Calculated properties

Task: estimate the PET-OMat-S (machine-learned potential) result for Ti2Mo2C3 (space group R3m, rhombohedral).
Answer: enthalpy of formation -0.4 eV/atom

Q: What does PBEsol give for Sn2Pd3Ge (space group R-3m, rhombohedral) (remark: doubtful: it includes the strain energy of another functional's geometry)?
A: The enthalpy of formation is -0.3 eV/atom.

Q: What does r²SCAN give for Ta3Si4As2 (space group C222, orthorhombic) (remark: doubtful: it includes the strain energy of another functional's geometry)?
A: The enthalpy of formation is -0.3 eV/atom.

Q: What does rev-vdW-DF2 give for Pt2SSe3 (space group P3m1, trigonal)?
A: The enthalpy of formation is -0.4 eV/atom.

Task: estimate the PBEsol result for a sheet of TiWS2Se2.
Answer: enthalpy of formation -0.8 eV/atom

Task: estimate the PBEsol result for Li2RhAl (space group F-43m, cubic).
Answer: enthalpy of formation -0.4 eV/atom

Q: What does PBEsol give for GeSiN2O (space group P1) (P1 order with 64% unlike pairs)?
A: The enthalpy of formation is -1.2 eV/atom.

Q: What does PBE+rVV10L give for Sr5Hg4Al (space group P4/mmm)?
A: The enthalpy of formation is -0.5 eV/atom.

Q: What does PBEsol give for CoNi3Ge4 (space group Pm, monoclinic)?
A: The enthalpy of formation is -0.4 eV/atom.

Task: estimate the PBE result for In2BAl2N5 (space group R3m).
Answer: enthalpy of formation -0.4 eV/atom

Q: What does PBE give for BiRuO3 (space group R3c)?
A: The enthalpy of formation is -0.9 eV/atom.

Q: What does revPBE give for IrCo2Ni (space group Pmm2) (remark: doubtful: it includes the strain energy of another functional's geometry)?
A: The enthalpy of formation is 0.0 eV/atom.